Simulation summary

## Pd
r2SCAN results
binding energy per atom relative to free atoms: 4.10 eV atom⁻¹
observed: cohesive energy 376 kJ/mol (fcc)

## BaCuSeF (P4/nmm)
LDA results
volume per atom: 18.9 Å³/atom

## B20 CoSi (P2_13)
LDA results
volume per atom: 10.3 Å³/atom

## MgTe2O5 (Pbcn)
r2SCAN+D4 results
E_f: -1.65 eV atom⁻¹